DFT results

C15 YIr2 (Fd-3m), -1.5% biaxial strain in the (001) plane, other dimensions held / PBE / average DOS within approximately ±0.2 eV of the Fermi level: 0.579 states/eV per atom
CrCTe (Pmn21), biaxial ε_∥ = +2%, (010) plane / LDA / average DOS within approximately ±0.2 eV of the Fermi level: 0.316 states/eV per atom / spin polarisation in the vicinity of the Fermi level: 73.80 % / largest on-site spin moment: 2.579 μB
Ge2InSbTe5 (P3m1), under uniaxial strain of +0.8% in the [1-100] direction / rVV10 / average DOS within approximately ±0.2 eV of the Fermi level: 0.342 states/eV per atom / strain energy E_s: 0.267 meV atom⁻¹ / axial stress under uniaxial loading (tensile positive): 0.353 GPa
TiCrCSi (R3m), under uniaxial strain of -4.5% in the [0001] direction / r2SCAN / average DOS within approximately ±0.2 eV of the Fermi level: 0.697 states/eV per atom / ⟨v_F⟩: 2.415 10⁵ m/s / strain energy E_s: 15.17 meV atom⁻¹ / axial stress under uniaxial loading (tensile positive): -9.166 GPa